Calculated properties

Calculations on ZnO (space group No. 136) (ε_[001] = +0.8%, uniaxial) with B1WC yield a calculated E_g (direct) of 2.209 eV. Experimentally, unstrained ZnO (wurtzite, P63mc) has a band gap of 3.2 eV. With DFT-PBEsol, we obtain for KCuI₂ (space group No. 122) (remark: doubtful: it relaxed to a cell whose proportions differ from the given one's by over 8%) a reciprocal of the direction-averaged inverse hole effective mass of 0.742 mₑ, a stiffness matrix element C11 of 37.22 GPa, a stiffness matrix element C12 of 18.68 GPa, a stiffness matrix element C13 of 12.86 GPa and a stiffness matrix element C33 of 11.87 GPa. With DFT-r2SCAN, we obtain for Na₄Pt₂S₂TeSe (space group No. 8) a reciprocal of the direction-averaged inverse hole effective mass of 0.947 mₑ. Calculations on TaTiFe₄ (space group No. 216) (with the lattice vectors of HfTiFe₄) with PBEsol+DMFT yield a maximum PM-phase persistent d-shell moment of 0.924 μ_B, a largest instantaneous d-shell magnetic moment of 2.036 μ_B and a quasiparticle mass enhancement of 2.151. Calculations on Ba2Ag2S2Se (space group C2/m) with DFT-r2SCAN yield a ΔH_f of -1.42 eV/atom. Calculations on Ta₂Mo₂CN (space group No. 164) with DFT (LDA) yield a DOS within ~0.2 eV of E_F of 0.569 states/eV per atom. Calculations on ZnHgSe2 (space group Cm) (+2% uniaxial strain along [001]) with DFT-r2SCAN yield an average volume per atom of 26.1 Å³ per atom. Calculations on CsNbO₃ (space group No. 160) with DD-r2SCANH yield a calculated band gap of 5.30 eV. Calculations on ZnGe₄O₉ (space group No. 5) with DFT-HSE06 yield a calculated band gap of 3.97 eV. Calculations on Mg₃Cd₂HgTe₆ (space group No. 156) with PET-MAD-S 1.6 (machine-learned potential) yield a ΔH_f of -0.77 eV/atom. With DFT-r2SCAN, we obtain for ScCo₂Cd (space group No. 12) a mass per unit volume of 7.526 g/cm^3, a mean NN distance of 2.705 Å and an average distance d_avg from Cd to the 14 nearest atoms of 2.885 Å. Calculations on MgB2C2 (space group Pnnm) with revTPSS yield a ΔH_f of -0.21 eV/atom. With PBE0, we obtain for Ga5PAsSb3 (space group R3m) (+1.5% uniaxial strain along [11-20]) a ΔE vs. the undeformed cell of 1.997 meV atom⁻¹ and a uniaxial tensile stress (negative in compression) of 1.598 GPa. Calculations on CaMgPd₂Zn (space group No. 119) with PET-MAD-S 1.6 (machine-learned potential) yield an average volume per atom of 19.5 Å³ per atom. With DFT-HSE06, we obtain for LaAl3 (space group Pm-3m) an average volume per atom of 21.8 Å³ per atom. Calculations on CsH₂I (space group No. 59) (biaxial ε_∥ = +1.6%, (001) plane) with evGW@r2SCAN yield a calculated band gap of 7.88 eV.